Pd2AuIn intermetallic (Fm-3m) by r²SCAN -> unscreened plasma energy of free electrons 7.49 eV, plasmonic quality −ε1/ε2 at 633 nm 0.66, sunlight absorbed by an opaque piece 31 %, daylight through a 10 nm film 41 %, mean interband ε2 from 800 to 2500 nm 12
Sr2MgIn2 intermetallic (C2/m) by r²SCAN -> mean Bader basin volume (Sr) 23.6 Å³, mean Bader basin volume (Mg) 12.8 Å³, mean Bader basin volume (In) 52.5 Å³